Simulation summary

crystal, symmetry, system, theory, density of states within about 0.4 eV of the Fermi level [states/eV per atom]
CoPd3Cu2Sn6, No. 164, with the lattice vectors of CoAg3Cu2Sn6, GGA-PBE, 0.615
Pt5Al3, No. 55, -, GGA-PBEsol, 0.275